Calculated properties

DFT-r2SCAN predicts that trigonal Ag2 As2 Ca1 Sr1 (space group P-3m1) has a shear modulus of 34.0 GPa, a Young's modulus of 85.4 GPa, a Poisson ratio of 0.26, a density of 5.79 g/cm³, a hydrostatic bulk modulus of 53.9 GPa and a universal anisotropy index of 0.55.
r²SCAN+rVV10 predicts that triclinic C13H28N2O13 (space group P1) has a shear modulus of 6.1 GPa, a Young's modulus of 16.7 GPa, a Poisson ratio of 0.37, a density of 1.61 g/cm³, a hydrostatic bulk modulus of 21.0 GPa and a universal anisotropy index of 8.6.
r²SCAN+rVV10 predicts that NOClF4 (space group I4cm) has a shear modulus of 7.6 GPa, a Young's modulus of 20.7 GPa, a Poisson ratio of 0.37, a density of 2.46 g/cm³, a hydrostatic bulk modulus of 23.5 GPa and a universal anisotropy index of 1.0.
DFT-r2SCAN predicts that trigonal As3 P1 Zr4 (space group P-3m1) has a shear modulus of 76.3 GPa, a Young's modulus of 192 GPa, a Poisson ratio of 0.26, a density of 6.45 g/cm³, a hydrostatic bulk modulus of 130 GPa and a universal anisotropy index of 0.69.